AM05 predicts that CdPbP2 (R3m) (remark: doubtful: it includes the strain energy of another functional's geometry) has a formation energy of 0.16 eV per atom.
PBE gives Sr3ReH7 (P63/mmc) a formation energy of -0.42 eV per atom.
RPBE predicts that Nb2W3C2N3 (P-6m2) (remark: doubtful: it includes the strain energy of another functional's geometry) has a formation energy of -0.36 eV per atom.
PBEsol gives monoclinic iron(III) tantalate (C2/m, monoclinic) a formation energy of -2.14 eV per atom.
PBE+D3(BJ) gives Cs3Cl2Br (Immm) (remark: doubtful: it includes the strain energy of another functional's geometry) a formation energy of -2.08 eV per atom.
MS2 predicts that trigonal KBa2Ta3O9 (P-3m1, trigonal) (remark: doubtful: it includes the strain energy of another functional's geometry) has a formation energy of -2.99 eV per atom.
TPSS predicts that orthorhombic InGa2Al2Sb5 (Imm2, orthorhombic) (remark: doubtful: it includes the strain energy of another functional's geometry) has a formation energy of -0.11 eV per atom.
SevenNet-l3i5 (machine-learned potential) predicts that rhombohedral Fe2PBr (R3m, rhombohedral) has a formation energy of -0.03 eV per atom.